1. low-density a-InGaZnO4 (ρ = 5.24 g/cm³), In atom (bonded to 5 O; to 6 O without the defect; 3.39 Å from the defect) at an O vacancy (charge +2; the missing O was bonded to 1 Ga and 2 Zn; nearest metals Zn at 2.1 Å, Zn at 3.1 Å, Zn at 3.3 Å, Zn at 3.4 Å and In at 3.4 Å): HSE06 on r2SCAN geometries (remark: such values missed their lab check, which had only other elements; a learned potential made the glass; includes a lasting rearrangement of the glass) ¹¹⁵In quadrupole coupling C_Q (eQV_zz/h) -269 MHz
2. amorphous In2O3, In atom (bonded to 5 O; 2.94 Å from the defect) at interstitial H (charge +1; as a hydroxyl; nearest metals In at 2.6 Å, In at 2.7 Å, In at 2.8 Å, In at 2.9 Å and In at 3.1 Å): LAK on r2SCAN geometries (remark: such values missed their lab check, which had only other elements; a learned potential made the glass) ¹¹⁵In quadrupole coupling C_Q (eQV_zz/h) 260 MHz
3. amorphous In-Ga-O with In:Ga = 2:1, In atom (bonded to 6 O; 3.85 Å from the defect) at an O vacancy holding one H (charge -1; as H on metal; the missing O was bonded to 3 In and 1 Ga; nearest metals In at 1.7 Å, Ga at 2.2 Å, In at 2.2 Å, Ga at 2.5 Å and Ga at 3.5 Å): LAK on r2SCAN geometries (remark: such values missed their lab check, which had only other elements; a learned potential made the glass; metals trap two of the electrons, and in HSE06 such forms are almost never as stable as charge +1) ¹¹⁵In quadrupole coupling C_Q (eQV_zz/h) 117 MHz
4. a-InGaZnO (In:Ga:Zn = 2:1:1), In atom (bonded to 5 O at 2.07 to 2.22 Å), melt-quench model no. 1, without defects: LAK on r2SCAN geometries (remark: such values missed their lab check, which had only other elements; a learned potential made the glass) ¹¹⁵In quadrupole coupling C_Q (eQV_zz/h) -129 MHz
5. a-InGaZnO (In:Ga:Zn = 4:2:3), In atom (bonded to 6 O at 2.13 to 2.41 Å), melt-quench model no. 6, without defects: r2SCAN with semicore states (remark: such values missed their lab check, which had only other elements; a learned potential made the glass) ¹¹⁵In quadrupole coupling C_Q (eQV_zz/h) 183 MHz
6. a-InGaZnO (In:Ga:Zn = 10:1:1), In atom (bonded to 6 O; to 5 O without the defect; 2.84 Å from the defect) at interstitial H (charge -1; as a hydroxyl; nearest metals In at 2.5 Å, In at 2.8 Å, In at 2.8 Å, Ga at 2.8 Å and Zn at 2.9 Å): LAK on r2SCAN geometries (remark: such values missed their lab check, which had only other elements; a learned potential made the glass; it may ionize in a larger cell; metals trap two of the electrons, and in HSE06 such forms are almost never as stable as charge +1; includes a lasting rearrangement of the glass) ¹¹⁵In quadrupole coupling C_Q (eQV_zz/h) -98 MHz
7. a-InGaZnO (In:Ga:Zn = 1:4:1), In atom (bonded to 6 O at 2.07 to 2.33 Å), melt-quench model no. 1, without defects: LAK on r2SCAN geometries (remark: such values missed their lab check, which had only other elements; a learned potential made the glass) ¹¹⁵In quadrupole coupling C_Q (eQV_zz/h) 212 MHz
8. amorphous In-Ga-O with In:Ga = 3:1, In atom (bonded to 6 O at 2.03 to 2.36 Å), melt-quench model no. 3, without defects: HSE06 on r2SCAN geometries (remark: such values missed their lab check, which had only other elements; a learned potential made the glass) ¹¹⁵In quadrupole coupling C_Q (eQV_zz/h) -387 MHz
9. a-InGaZnO (In:Ga:Zn = 2:1:2), In atom (bonded to 6 O; 3.91 Å from the defect) at an O vacancy holding one H (charge +1; as H on metal; the missing O was bonded to 3 In and 1 Ga; nearest metals Ga at 1.8 Å, In at 2.4 Å, In at 2.5 Å, In at 2.5 Å and Ga at 3.6 Å): LAK on r2SCAN geometries (remark: such values missed their lab check, which had only other elements; a learned potential made the glass) ¹¹⁵In quadrupole coupling C_Q (eQV_zz/h) -129 MHz
10. a-InGaZnO (In:Ga:Zn = 3:1:1), In atom (with a share of the trapped electrons; neighbours O at 2.19, 2.20, 2.23 and 2.24 Å; nearest metal In at 2.99 Å; 1.92 Å from the defect) at an O vacancy holding one H (charge -1; as H on metal; the missing O was bonded to 3 In; nearest metals In at 1.8 Å, In at 1.9 Å, In at 2.1 Å, Ga at 3.5 Å and In at 3.7 Å): LAK on r2SCAN geometries (remark: such values missed their lab check, which had only other elements; a learned potential made the glass; it may ionize in a larger cell; metals trap two of the electrons, and in HSE06 such forms are almost never as stable as charge +1) ¹¹⁵In quadrupole coupling C_Q (eQV_zz/h) 329 MHz, quadrupolar asymmetry parameter ηQ 0.77
11. a-InGaZnO (In:Ga:Zn = 4:1:1), In atom (bonded to 6 O at 2.12 to 2.32 Å), melt-quench model no. 4, without defects: r2SCAN with semicore states (remark: such values missed their lab check, which had only other elements; a learned potential made the glass) ¹¹⁵In quadrupole coupling C_Q (eQV_zz/h) 244 MHz